DFT results

| Crystal | Space group | Case | Theory | Median mean free path of heat-carrying phonons [nm] | Median v_g of heat-carrying phonons [km s⁻¹] | Median lifetime of the phonons responsible for heat conduction [ps] |
|---|---|---|---|---|---|---|
| Al1 P3 Sr3 | Cmce | for T = 300 K | r2SCAN+rVV10 | 58 | 2.6 | 20 |
| zircon terbium orthovanadate | - | for T = 600 K | r²SCAN | 18 | 3.1 | 5.2 |
| goethite (iron(III) oxide-hydroxide) | Pnma | for T = 600 K | r2SCAN+U | 17 | 3.7 | 4.1 |
| ordered Mg0.25Zn0.75S | I-42m | for T = 600 K | r²SCAN | 130 | 2.9 | 40 |
| t-lanthanum orthovanadate | - | for T = 300 K | r²SCAN | 37 | 3.4 | 10 |
| spinel mercury thiochromite | - | for T = 300 K | r²SCAN | 17 | 2.2 | 11 |
| BaP8 | P-1 | at 300 K | r²SCAN | 69 | 2.6 | 24 |
| calcium metagermanate | I4_1/a | for T = 300 K | r²SCAN | 50 | 3.7 | 11 |
| F12 O1 Rb2 Zr3 | R-3m | for T = 300 K | r²SCAN | 12 | 2.2 | 4.2 |
| Ba3 O1 Sb2 | Pbam | for T = 300 K | r2SCAN+rVV10 | 17 | 1.7 | 8.9 |
| Ni2 Pt1 S6 | C2/m | for T = 600 K | r2SCAN+rVV10 | 59 | 3.0 | 19 |
| orthorhombic GeS2 | Fdd2 | at 300 K | r2SCAN+rVV10 | 9.7 | 1.6 | 6.2 |